{"formula": "CaLa2P", "sg": "R-3m", "xc": "DFT-HSE06", "electronic DOS in a window of about ±0.2 eV centered on the Fermi energy [states/eV per atom]": 1.163, "Fermi-surface average of vF [10⁵ m/s]": 2.185}
{"formula": "TiPd4", "sg": "I4/m", "xc": "r2SCAN-L", "electronic DOS in a window of about ±0.2 eV centered on the Fermi energy [states/eV per atom]": 0.980}
{"formula": "Ta2ReS5Se", "sg": "#8", "case": "isolated sheet, 1 layer", "xc": "rMGGAC", "electronic DOS in a window of about ±0.2 eV centered on the Fermi energy [states/eV per atom]": 0.401}
{"formula": "TiAg4", "sg": "I4/m", "case": "(100) surface, 16.1 Å film", "xc": "DFT-r2SCAN", "electronic DOS in a window of about ±0.2 eV centered on the Fermi energy [states/eV per atom]": 0.637}
{"formula": "intermetallic ScRuPtSn (100)", "sg": "#119", "case": "10.7 Å film", "xc": "r2SCAN+SOC", "electronic DOS in a window of about ±0.2 eV centered on the Fermi energy [states/eV per atom]": 0.490}
{"formula": "intermetallic MgLaPd4In2", "sg": "#166", "xc": "HSEsol", "electronic DOS in a window of about ±0.2 eV centered on the Fermi energy [states/eV per atom]": 0.369}
{"formula": "intermetallic ScPd2Sn (10-10)", "sg": "#194", "case": "3.9 Å film", "xc": "DFT-HSE06", "electronic DOS in a window of about ±0.2 eV centered on the Fermi energy [states/eV per atom]": 0.417}
{"formula": "intermetallic Ta2NbAl2", "case": "(100)-oriented film, about 14 Å thick (on the ordered crystal's own axes), with In for the outermost Al", "xc": "rMS-RPBEl", "electronic DOS in a window of about ±0.2 eV centered on the Fermi energy [states/eV per atom]": 0.551}
{"formula": "AgAl3", "sg": "Pmmn", "case": "(100) surface, 4.4 Å film", "xc": "DFT-PBEsol", "electronic DOS in a window of about ±0.2 eV centered on the Fermi energy [states/eV per atom]": 0.433}
{"formula": "V3Rh2Pt", "sg": "P4/mmm", "case": "(110) surface, 7.6 Å film", "xc": "DFT (LDA)", "electronic DOS in a window of about ±0.2 eV centered on the Fermi energy [states/eV per atom]": 1.361}
{"formula": "intermetallic CoPt5", "case": "(110)-oriented film, about 8 Å thick ({100} on the underlying cubic axes), with Fe for the outermost Co", "xc": "DFT-r2SCAN", "electronic DOS in a window of about ±0.2 eV centered on the Fermi energy [states/eV per atom]": 1.001, "spin polarisation near the Fermi level [%]": -9.69, "maximum atom-resolved spin moment [μ_B]": 3.447}
{"formula": "intermetallic LaScCu4 (10-10)", "sg": "#191", "case": "3.7 Å film", "xc": "DFT-HSE06", "remark": "doubtful", "electronic DOS in a window of about ±0.2 eV centered on the Fermi energy [states/eV per atom]": 0.678}
{"formula": "gallium aluminum oxide (Ga2Al3O8)", "sg": "#12", "case": "(100) facet, 13.5 Å film", "xc": "DFT (LDA)", "electronic DOS in a window of about ±0.2 eV centered on the Fermi energy [states/eV per atom]": 0.571}
{"formula": "intermetallic Mn2Fe3", "sg": "#12", "xc": "DFT-r2SCAN", "electronic DOS in a window of about ±0.2 eV centered on the Fermi energy [states/eV per atom]": 0.963, "spin polarisation near the Fermi level [%]": 56.77, "maximum atom-resolved spin moment [μ_B]": 2.427}
{"formula": "intermetallic PtAuBi2 (11-20)", "sg": "#166", "case": "6.0 Å film", "xc": "DFT-r2SCAN", "electronic DOS in a window of about ±0.2 eV centered on the Fermi energy [states/eV per atom]": 0.560}
{"formula": "intermetallic V3Au2 (110)", "sg": "#139", "case": "8.6 Å film", "xc": "DFT-PBEsol", "electronic DOS in a window of about ±0.2 eV centered on the Fermi energy [states/eV per atom]": 0.793}